formula  symmetry  theory  result
C6H7NBrCl  Pca2_1  HSE  computed bandgap energy 5.00 eV
Cu2HgSe2SnTe2  C2  HSE  computed bandgap energy 0.34 eV
InTaS2  P-6m2  r2SCAN+rVV10  ρ 7.50 g/cm^3; energy relative to competing phases 37 meV per atom; E_coh per atom 5.27 eV per atom; density of states at the Fermi level 0.33 per eV per atom
TiFe5  F-43m  r²SCAN  net magnetization 1.93 Bohr magnetons per atom